Computed values

## NbV5C3 in C2/m, (111) slab
r2SCAN+rVV10 results
surface energy: 3.10 J m⁻²

## ZrSnTe in P4/nmm
r2SCAN+rVV10 results
elastic shear modulus: 60 GPa
elastic modulus: 148 GPa

## Te3SeO8 in P-1, (001) slab
r2SCAN+rVV10 results
ionization potential (IP): 6.37 eV

## Cd4TeSe3 in Pmm2
r2SCAN+rVV10 results
formation energy per atom: -0.67 eV per atom

## Hf2TcRu in Fm-3m, (110) slab
r2SCAN results
surface energy: 2.62 J m⁻²

## La2CuSi2 in C2/m
r2SCAN results
remark: the magnetic order is undecided
net magnetic moment μ: 0.12 Bohr magnetons per atom

## Zr3Ti2Ge3 in P6_3/mcm, (10-12) slab
r2SCAN results
electron work function: 3.91 eV

## InF3 in Cmcm, (110) slab, alternative slab cut
r2SCAN results
surface energy: 0.43 J m⁻²

## YZrGa in P6_3/mmc
r2SCAN results
compression modulus: 78 GPa

## Li2Zr4O9 in P-3c1
HSE06 results
calculated smallest valence-to-conduction band separation at the same k-point: 6.26 eV
calculated band gap with SOC: 6.20 eV
crystal density: 4.77 g/cm³
energy above the convex hull of competing phases: 74 meV atom⁻¹

## CaAg7(P2O7)4 in C2
r2SCAN results
remark: the magnetic order is undecided
largest local moment: 0.46 μB
magnetic polarization J: 0.02 T

## HgCd2TeSe2 in Cmc21
r2SCAN+rVV10 results
formation energy per atom: -0.50 eV per atom